Calculated properties

- Pb2Sn2Se3Te (Pmmm), Bi substituting for Sn, 1 in 8: HSE06 calculated gap between filled and empty levels 0.000 eV
- c-In2O3, Cr incorporated on the In sublattice (site 1 of 2), 1 of 16 replaced: DSH calculated gap between filled and empty levels 3.744 eV, net spin moment of the cell 3 μB, largest spin moment on one atom 2.729 μB
- In5AlP2As4 (P3m1, trigonal), neutral P-site vacancy (next to 4 In), supercell size: 48 atoms: r2SCAN+rVV10 (remark: doubtful: the moment doesn't fit the electron count, so bands are partly filled on this k-mesh) calculated gap between filled and empty levels 0.000 eV
- SiO2 (P6322, hexagonal), Fe incorporated on the Si sublattice, 1 of 12 replaced: HSEsol calculated gap between filled and empty levels 1.167 eV, net spin moment of the cell 4 μB, largest spin moment on one atom 3.583 μB
- wolframite-type NiMoO4 (P2/c), Zr substituting for Ni, 1 in 4: GAM (remark: not the ground state) calculated gap between filled and empty levels 0.000 eV
- MgCu2SnTe4 (I-42m, tetragonal): r2SCAN0 calculated gap between filled and empty levels 1.635 eV
- Cu2ZnSnSe4 (I-42m), In substituting for Cu, 1 in 10: HSE06 calculated gap between filled and empty levels 0.000 eV
- Ba3Sn2O7 (I4/mmm), Cr substituting for Sn, 1 in 4: HSE06 calculated gap between filled and empty levels 2.239 eV, net spin moment of the cell 2 μB, largest spin moment on one atom 2.040 μB
- In6P3AsSb2 (Pm), Se substituting for P (site 2 of 3), 1 in 6: r2SCAN calculated gap between filled and empty levels 0.000 eV
- CdZnO2 (R3m, rhombohedral), N incorporated on the O sublattice (next to 3 Cd and 1 Zn), 1 of 16 replaced: r2SCAN calculated gap between filled and empty levels 0.000 eV
- Al10Ge2O19 (Cmc21, orthorhombic), P incorporated on the O sublattice (site 15 of 15), 1 of 38 replaced: HSE06 (remark: doubtful: two programs disagree under PBEsol) calculated gap between filled and empty levels 1.680 eV, net spin moment of the cell 1 μB
- Nb2AsP (C2, monoclinic), C incorporated on the As sublattice (site 1 of 3), doped with 12.5% carbon: rev-vdW-DF2 calculated gap between filled and empty levels 0.000 eV
- Cu4Ga3AlO8 (P-3m1, trigonal), N incorporated on the O sublattice (site 1 of 4), doped with 12.5% nitrogen: optPBE-vdW (remark: doubtful: the moment doesn't fit the electron count, so bands are partly filled on this k-mesh) calculated gap between filled and empty levels 0.000 eV
- Mo4SSe6Te (P3m1), neutral Se interstitial, 48-atom cell: r2SCAN+D3(BJ) (remark: doubtful: the cells may differ in a second way, such as a distortion that only some of them made, so their differences needn't come from the stated change) calculated gap between filled and empty levels 0.131 eV
- AgAlS2 (P3m1), Te substituting for Al, 11.1% Te: HSE06 calculated gap between filled and empty levels 0.000 eV
- Cd2SeTe (Cm, monoclinic): LDA calculated gap between filled and empty levels 0.051 eV
- In2SbBi (P-4m2, tetragonal): LDA calculated gap between filled and empty levels 0.000 eV
- CdAs2 (I4122, tetragonal), Pb incorporated on the As sublattice, 1 of 16 replaced: HSE06 (remark: doubtful: a hybrid seldom loses a moment, so this one has probably kept a false state from its start) calculated gap between filled and empty levels 0.000 eV, net spin moment of the cell 0.000 μB, largest spin moment on one atom 0.000 μB
- In5GaAs2Sb4 (Cm, monoclinic), Sn incorporated on the In sublattice (site 2 of 5), 1 of 15 replaced: SG4 calculated gap between filled and empty levels 0.000 eV
- Ta2Nb5N7 (P-6m2, hexagonal), P incorporated on the N sublattice (site 3 of 4), doped with 14.3% phosphorus: HSE06 calculated gap between filled and empty levels 0.000 eV
- In8P4As3Sb (P3m1): r2SCAN+D3(BJ)-ATM calculated gap between filled and empty levels 0.000 eV
- Ga5AlP5Sb (Pmm2, orthorhombic), neutral Ga on the P site (site 2 of 5), supercell size: 24 atoms: OFR2 calculated gap between filled and empty levels 0.000 eV
- ScAgSnS4 (Imma, orthorhombic), Se incorporated on the S sublattice (next to 1 Ag, 1 Sc and 2 Sn), 1 of 16 replaced: optB88-vdW calculated gap between filled and empty levels 0.076 eV
- alpha-rhombohedral B, substitutional Fe dopant (6-fold site), 1 of 48 replaced: PBEsol+SOC calculated gap between filled and empty levels 0.037 eV
- cubic Mg2Ge, Au incorporated on the Mg sublattice, 1 of 16 replaced: AM05 (remark: doubtful: the moment doesn't fit the electron count, so bands are partly filled on this k-mesh) calculated gap between filled and empty levels 0.000 eV
- Cu2GeS3 (Fdd2, orthorhombic): PBEsol calculated gap between filled and empty levels 0.039 eV
- HfVF6 (Fm-3m): DD-r2SCANH calculated gap between filled and empty levels 6.441 eV, largest spin moment on one atom 2.493 μB
- Bi2Sb2S3 (R-3m, rhombohedral), neutral S-site vacancy (6-fold site), supercell size: 28 atoms: LDA calculated gap between filled and empty levels 0.000 eV
- CsCrVCl6 (P312, trigonal): HSE06 calculated gap between filled and empty levels 1.891 eV, largest spin moment on one atom 2.945 μB
- Hg2SnGeAs4 (I-4, tetragonal), Zn incorporated on the Hg sublattice (site 1 of 2), 1 of 8 replaced: r2SCAN calculated gap between filled and empty levels 0.000 eV
- Cd4Zn4S5Te3 (P3m1, trigonal), neutral S-site vacancy (site 1 of 5), supercell size: 48 atoms: PBEsol calculated gap between filled and empty levels 0.000 eV
- Pb3SnO6 (R-3, rhombohedral): HLE17 calculated gap between filled and empty levels 1.000 eV